{"compound": "K₃BAs₂ (110) surface", "space_group": "C2/c", "system": "19.0 Å film", "method": "r2SCAN+D3(BJ)-ATM+SOC", "remark": "doubtful: it includes the strain energy of another functional's geometry", "surface energy γ [J/m²]": 0.32}
{"compound": "LaRuSn (001) surface", "space_group": "C2/m", "system": "14.9 Å film", "method": "HSE06", "near-Fermi-level density of states (DOS, window half-width ≈ 0.2 eV) [states/eV per atom]": 0.237}
{"compound": "Sc4ZrAg", "space_group": "P4/mmm", "method": "PET-OMat-S (machine-learned potential)", "elastic stiffness constant C44 [GPa]": 40.10, "Poisson's ratio (Voigt–Reuss–Hill average)": 0.318, "polycrystalline P-wave velocity [km s⁻¹]": 4.640, "transverse sound velocity vt of the polycrystalline aggregate [km s⁻¹]": 2.397, "Debye temperature from elastic constants [K]": 280.8}
{"compound": "PdPt5AlIn", "space_group": "Immm", "method": "SevenNet-0 (machine-learned potential)", "GH [GPa]": 48.27, "VRH Young's modulus [GPa]": 134.4, "max. Γ phonon freq. (computed cell) [cm⁻¹]": 176.9, "Pd₆AlIn–Pt₆AlIn mixing energy (Fm-3m endmembers as reference) [meV atom⁻¹]": -16.79, "Poisson's ratio (Voigt–Reuss–Hill average)": 0.392, "polycrystalline P-wave velocity [km s⁻¹]": 4.128}
{"compound": "TaNb3Al12", "space_group": "P2/m", "method": "HSEsol", "near-Fermi-level density of states (DOS, window half-width ≈ 0.4 eV) [states/eV per atom]": 0.123}
{"compound": "Sc₂AlNbO₇", "space_group": "Cm", "method": "HSE06", "cell volume per atom [Å3/atom]": 13.0}
{"compound": "Fe₃PtAl₄", "space_group": "P4/mmm", "system": "neutral Pt antisite on the Fe site (site 2 of 3), 32-atom cell", "method": "BLYP", "near-Fermi-level density of states (DOS, window half-width ≈ 0.4 eV) [states/eV per atom]": 0.743, "spin polarization near the Fermi level [%]": -21.44, "largest on-site spin moment [Bohr magnetons]": 0.791}
{"compound": "Tl₂PdFBr₃", "space_group": "Amm2", "system": "substitutional S impurity at the Br site (site 1 of 2), 1 in 12", "method": "HISS", "remark": "doubtful", "theoretical widest gap in the density of states around EF [eV]": 0.977}
{"compound": "Hf₂Ni₂Si₃", "space_group": "P2₁/m", "method": "rVV10", "near-Fermi-level density of states (DOS, window half-width ≈ 0.4 eV) [states/eV per atom]": 0.416}
{"compound": "SrAuAs (11-20) surface", "space_group": "P6₃/mmc", "system": "11.1 Å film", "method": "TM", "work function [eV]": 3.71}
{"compound": "Sr₃AsSb", "space_group": "Pmmn", "method": "HSE06", "electron band mass [m₀]": 0.49}
{"compound": "Ba2Se3", "space_group": "Cmc21", "system": "(010) surface, 17.6 Å film", "method": "HSE12", "remark": "doubtful: it includes the strain energy of another functional's geometry", "surface energy γ [J/m²]": 0.29}
{"compound": "GdTaO₄", "space_group": "P2/c", "system": "substitutional C impurity at the O site (3-fold site), 12.5% C", "method": "PBE0-1/3", "remark": "doubtful", "theoretical widest gap in the density of states around EF [eV]": 3.659}
{"compound": "Ta2TiPt2Se10", "space_group": "P1", "method": "HSEsol", "near-Fermi-level density of states (DOS, window half-width ≈ 0.4 eV) [states/eV per atom]": 0.233}
{"compound": "Cd4HgSeTe4", "space_group": "Imm2", "system": "(100) surface, 9.1 Å film", "method": "r2SCAN", "EA [eV]": 3.97}
{"compound": "Mo₃VTe₈", "space_group": "Pmm2", "system": "neutral vacant Te site (site 3 of 4), 24-atom cell", "method": "rVV10", "near-Fermi-level density of states (DOS, window half-width ≈ 0.4 eV) [states/eV per atom]": 0.419, "spin polarization near the Fermi level [%]": 0.59, "net spin magnetization integrated over the cell [Bohr magnetons]": 0.837, "largest on-site spin moment [Bohr magnetons]": 1.058}